Calculated properties

interstitial H in non-crystalline Sn-Zn oxide of metal ratio Sn:Zn = 1:1, S3 (155-atom structural model) by HSE06 (remark: a learned potential made the glass; not checked against measurements; the RPA puts such levels lower in energy) => thermodynamic transition level (+1/-1) below E$_C$ (most favorable site per charge state, only hydride configurations at q = -1) -1.11 eV, (+1/-1) charge transition level below the conduction band minimum, between the most stable site of each charge state -0.32 eV
wurtzite ZnO(10$\bar{1}$0) face after fluorination to 11.9 F atoms per nm², surface F atom (bonded to 3 Zn; 3.0 Å below the adsorbate-free surface's top heavy atom) beside reacted HF (split into F (on Zn) and H (on O)), at a coverage of 0.75/nm² by r2SCAN+rVV10 (remark: the surface is metastable, as it has a lower form; other products may be lower) => d$_{min}$(F–Zn) 2.02 Å, maximum F–Zn bond length 2.09 Å
bare rutile SnO$_2$(110), ordered monolayer of the alcohol C12H26O (R-OH → RO* + H*, R = dodecyl, H* on a surface anion) by optB88-vdW on rev-vdW-DF2 geometries (remark: not checked against measurements; sensitive to the slab's thickness; a small difference, which magnifies errors; at one density or more, protons moved, so the layer isn't quite the equation's product) => grafting energy per additional molecule between grafting densities of 3.11 and 4.66 nm⁻² (negative = favourable) -2.0 eV
orthorhombic (Pca2_1) HfO$_2$(001) ferroelectric capacitor with Mo(110) electrodes at zero bias, 8 cation planes thick, bcc Mo strained to fit the film, abrupt single-domain model, polarization counted from cubic fluorite, with 1 O added for each outermost cation at its top interface, polarized away from the top interface by RPBE on r2SCAN+rVV10 geometries (remark: not checked against measurements) => ΔΦ$_{Bn}$ (top interface, vs. stoichiometric interface) 0.34 eV
the fourth transition state in the aqueous cleavage of the Zn-O bond of Zn(OH)(H2O)2-OZn(OH)(H2O)2 (a cluster model of an oxide of In, Ga, Zn or Sn, such as IGZO or ITO) by two HF, 3 further explicit waters, etchant at 1 mol/L, its parts already together, a path on which the metal first binds the new group; at this point: Zn-O breaks by ωB97M-V/SMD//B3LYP-D4 => intrinsic atomic orbital (IAO) charge on the Zn center 1.57 e, IAO partial charge of the leaving oxygen atom -0.82 e
p(2×2)-O/Ir(111) (0.25 ML, fcc hollow), O atom (in OS; bonded to S) of reacted SOCl2 (split into ClOS (on Ir and O) and Cl (on Ir)), at a coverage of 0.98/nm² by RPBE ΔSCF on r2SCAN+rVV10 geometries (remark: other products may be lower) => BE(O 1s) relative to the Fermi edge with single-line experimental calibration 530.70 eV
polar orthorhombic ZrO$_2$ (space group 29) with cation-site Er at 6.25% and compensating O vacancies on 1.56% of the O sublattice, (001) thin film, in-plane biaxial strain -2%, one Zr$_{30}$Er$_2$O$_{63}$ quasirandom supercell, homogeneous ferroelectric switching along the polar/spacer layer-exchange path by r2SCAN (remark: the same calculation in r2SCAN+rVV10 missed its lab check; real films switch at far lower fields) => intrinsic coercive field from max. dE/dP along the path, forward switching 7.5 MV/cm, backward-switching intrinsic E$_c$, from the steepest gradient of the energy–polarization path 5.5 MV/cm
V$_2$AlC in P6$_3$/mmc, No. 194, Cd in an interstitial position by PBEsol on r2SCAN geometries (remark: not checked against measurements; it pushes an atom of Al off its site) => dissolution energy of Cd, referenced to bulk Cd 4.63 eV